First-principles data

compound  symmetry  system  functional  remark  result
Ni2In-type CoMnGe  -  iron substituting for manganese (Fe(Mn)), dopant: Fe, 16.7%  PBEsol+DMFT  -  largest lasting magnetic moment of any d shell in the paramagnetic regime 3.115 μB; max. instantaneous d moment 3.362 μB
Al3NiMn2  P4/mmm  -  PBEsol+DMFT  -  largest lasting magnetic moment of any d shell in the paramagnetic regime 2.496 μB; max. instantaneous d moment 2.923 μB
Co3TeO6  R3  -  PBEsol+DMFT  not the ground state  largest lasting magnetic moment of any d shell in the paramagnetic regime 2.859 μB; max. instantaneous d moment 2.889 μB
β-V2Cu2O7  -  -  PBEsol+DMFT  not the ground state  largest lasting magnetic moment of any d shell in the paramagnetic regime 0.873 μB; max. instantaneous d moment 0.963 μB
ScPd4Au  Cmmm  -  PBEsol+DMFT  -  largest lasting magnetic moment of any d shell in the paramagnetic regime 0.013 μB; max. instantaneous d moment 0.645 μB; mass enhancement m*/m 1.014
Al3NiCa3Si2 (10-10) surface  P-62m  17.7 Å thick film  PBEsol+DMFT  -  largest lasting magnetic moment of any d shell in the paramagnetic regime 0.048 μB; max. instantaneous d moment 0.961 μB; mass enhancement m*/m 1.032
NiPtFe5Mn  Amm2  -  PBEsol+DMFT  -  largest lasting magnetic moment of any d shell in the paramagnetic regime 3.532 μB; max. instantaneous d moment 3.697 μB
Ba2CuO4  Fmmm  -  PBEsol+DMFT  -  largest lasting magnetic moment of any d shell in the paramagnetic regime 0.038 μB; max. instantaneous d moment 0.886 μB; mass enhancement m*/m 1.069
Hf3Zr4VN8  R-3m  -  PBEsol+DMFT  -  largest lasting magnetic moment of any d shell in the paramagnetic regime 1.841 μB; max. instantaneous d moment 2.374 μB
CoIr2Ti4  R-3m  neutral vacant titanium site (Va(Ti)) (7-fold site), supercell size: 28 atoms  PBEsol+DMFT  -  largest lasting magnetic moment of any d shell in the paramagnetic regime 0.335 μB; max. instantaneous d moment 1.603 μB
Al3Ir2Mn  P4/mmm  -  PBEsol+DMFT  -  largest lasting magnetic moment of any d shell in the paramagnetic regime 2.416 μB; max. instantaneous d moment 2.861 μB
C54 TiSi2  Fddd  -  PBEsol+DMFT  -  largest lasting magnetic moment of any d shell in the paramagnetic regime 0.080 μB; max. instantaneous d moment 1.637 μB
Ti6Na2O13  C2/m  neutral vacant oxygen site (Va(O)) (site 1 of 7), supercell size: 42 atoms  PBEsol+DMFT  -  largest lasting magnetic moment of any d shell in the paramagnetic regime 0.828 μB; max. instantaneous d moment 1.381 μB
PtCo6Ir  Pmmm  neutral cobalt antisite on the iridium site (Co(Ir)), supercell size: 32 atoms  PBEsol+DMFT  -  largest lasting magnetic moment of any d shell in the paramagnetic regime 1.010 μB; max. instantaneous d moment 1.687 μB
Sc3FeC3  Cmcm  -  PBEsol+DMFT  -  largest lasting magnetic moment of any d shell in the paramagnetic regime 0.436 μB; max. instantaneous d moment 1.745 μB
Al2Mn2V3  R-3m  -  PBEsol+DMFT  -  largest lasting magnetic moment of any d shell in the paramagnetic regime 0.538 μB; max. instantaneous d moment 2.010 μB; mass enhancement m*/m 1.542